4H-silicon carbide (P6₃mc), Be(Si)–Sc(Si), 4H polytype, charge -2, spin 1/2, on the hexagonal site of Si and the quasi-cubic site of Si, about Cs symmetry, nucleus: Si with 4 C at 1.83 to 1.90 Å, 1.83 Å from the atom with the most spin, mean of 2 alike
functional: PBEsol on HSE06 geometries
remark: the isotropic part lacks core polarization
isotropic part of the ²⁹Si hyperfine tensor: 20.2 MHz
²⁹Si dipolar hyperfine coupling T (A∥ = a_iso + 2T): 0.02 MHz